At the r2SCAN level, tetragonal Ba2Zn [No. 139] shows a computed energy band gap of 0.00 eV.

At the r2SCAN+rVV10 level, Rb4OBr2 [I4/mmm] shows a computed energy band gap of 0.80 eV.

At the r2SCAN+rVV10 level, trigonal Rb6SnI10 [No. 163] shows a computed energy band gap of 1.00 eV.

At the r2SCAN level, rhombohedral Na2YCo3O8 [No. 166] shows a computed energy band gap of 0.00 eV.

According to HSE06, orthorhombic TlCd2GaTe4 [No. 40] has a computed energy band gap of 2.16 eV.

At the HSE06 level, monoclinic MgTe2 [No. 14] shows a computed energy band gap of 1.82 eV.

At the r2SCAN+rVV10 level, rhombohedral PbBi2TeS3 [No. 166] shows a computed energy band gap of 0.00 eV.

At the HSE06 level, LiBaAs [P63/mmc] shows a computed energy band gap of 1.54 eV.

At the an optimally tuned hybrid with spin-orbit coupling level, orthorhombic CsCuO [No. 63] shows a computed energy band gap of 3.31 eV.

At the DD-r2SCANH with spin-orbit coupling level, Tl2TeCl6 [Fm-3m] shows a computed energy band gap of 3.72 eV.

At the HSE06 level, monoclinic K2S3O10 [No. 5] shows a computed energy band gap of 7.19 eV.

According to HSE06, Rb3NaW2O8 [P-3m1] has a computed energy band gap of 6.49 eV.

At the evGW0 level, calcite-type AlBO3 [No. 167] shows a computed energy band gap of 9.77 eV.

According to r2SCAN, rhombohedral Pd3Pb2S2 [No. 166] has a computed energy band gap of 0.00 eV.

At the r2SCAN+rVV10 level, triclinic K5Ti3O8 [No. 2] shows a computed energy band gap of 1.37 eV.

At the HSE06 level, tetragonal ordered Mg0.25Zn0.75Se [No. 121] shows a computed energy band gap of 2.62 eV.